MgSnO2 (space group #99), on the lattice of CdSnO2; LDA (VWN); mean electron effective mass 0.53 electron masses
HfS3 (space group #11), +3% biaxial strain in the (001) plane; LDA (remark: doubtful); mean electron effective mass 0.66 electron masses
Ba2ZrSnO6 (space group #123); PBEsol; mean electron effective mass 0.31 electron masses
ordered WS0.25Se1.75 (space group #6); LDA (remark: doubtful); mean electron effective mass 0.45 electron masses
Cd2SnGeO6 (space group R3); r2SCAN; mean electron effective mass 0.19 electron masses
Mg4SSeTe2 (space group #39); LDA; mean electron effective mass 0.17 electron masses
ordered GaP0.25As0.75 (space group #38), +3% biaxial strain in the (001) plane; PBEsol (remark: doubtful: the gap is so narrow that the bands may be inverted); mean electron effective mass 0.03 electron masses [experimental value: GaP0.25As0.75 (alloy, F-43m): electron mass 0.15 m_e (5.7e+18 carriers per cm³, 300 K, n-type, reflectivity and Faraday rotation)]
Ga3Al3PAs5 (space group P3m1); PBE+D3 (remark: doubtful); mean electron effective mass 0.09 electron masses
K6NbAsSe8 (space group #146); PBEsol; mean electron effective mass 0.55 electron masses
Ga5AlN6 (space group P3m1); PBEsol; mean electron effective mass 0.19 electron masses
In2GeSiO7 (space group #8), -0.75% uniaxial strain along [100]; PBEsol; mean electron effective mass 0.30 electron masses
InI, sheet; PBE; mean electron effective mass 0.22 electron masses
P2FeGaO6 (space group #160); PBEsol; mean electron effective mass 2.02 electron masses
Ta2O5 (space group #65), +2.4% biaxial strain in the (010) plane; PBEsol (remark: doubtful); mean electron effective mass 0.40 electron masses
Zn5S2Se2Te (space group #44); LDA; mean electron effective mass 0.11 electron masses
corundum-type In2O3 (space group #167), -1% biaxial strain in the (10-10) plane; PBE; mean electron effective mass 0.14 electron masses [experimental value: unstrained In2O3 (Ia-3): electron mass 0.3 m_e (crystalline)]